compound & symmetry & method & result \\
\hline
SrCa4CdS6 & C2/m, No. 12 & PBEsol & hole conductivity effective mass (directional harmonic mean) 0.552 mₑ; G_VRH 36.26 GPa; VRH Young's modulus 91.08 GPa; polycrystalline Poisson's ratio ν (Hill average) 0.256; speed of sound (longitudinal, polycrystalline) 5.719 km s⁻¹ \\
CaPbO3 & C2/m & r2SCAN+rVV10 & hole conductivity effective mass (directional harmonic mean) 2.213 mₑ \\